DFT results

## cubic indium oxide, Tc incorporated on the In sublattice, charge +2, spin 1, on the In site with 6 O at a mean 2.19 Å, about C2 symmetry, nucleus: In with 6 O at 2.15 to 2.34 Å, 3.4 Å from the atom with the most spin, mean of 2 alike
DD-PBE0 on HSE06 geometries results
remark: the isotropic part lacks core polarization
¹¹⁵In isotropic hyperfine constant: 58.0 MHz
anisotropic ¹¹⁵In hyperfine interaction constant b (A∥ = a + 2b): 1.81 MHz